DFT results

formula	space group	case	functional	remark	result
ZrTa3C4	I4/mmm	V_Ta^{0} (site 2 of 2), 32-atom cell, chemical potentials of the pure elements	WC	doubtful: it includes the strain energy of another functional's geometry	formation energy 5.35 eV
Rh5Al(110) slab	P4/mmm	7.7 Å thick	r2SCAN+SOC	doubtful: it includes the strain energy of another functional's geometry	surface energy 2.40 J/m2
SrRhCoSi2(100) slab	I-4m2	4.0 Å thick	GGA-PBEsol	-	surface energy 1.67 J/m2
C54 TiSi2	Fddd	Mg substituting for Si, 1 in 24	r²SCAN	-	lattice constant a 4.809 Å; lattice constant b 8.255 Å; lattice constant c 8.576 Å; mean distance from the doped site to its 10 nearest neighbours 2.729 Å; change in volume per atom 1.657 %